First-principles data

When β-Li$_{3}$TaO$_{4}$ is calculated with DFT-r2SCAN, the bulk modulus is 102 GPa. When Ni$_{3}$PtN in No. 221 is calculated with DFT-PBEsol, the bulk modulus is 262 GPa. When RaHfN$_{2}$ in No. 129 is calculated with DFT-r2SCAN, the cell volume per atom is 18.7 Å^3/atom. We ran DFT-r2SCAN on ZrTa$_{2}$SnC$_{2}$ in No. 187 and found that its shear modulus μ is 97 GPa and its modulus of elasticity in tension is 239 GPa.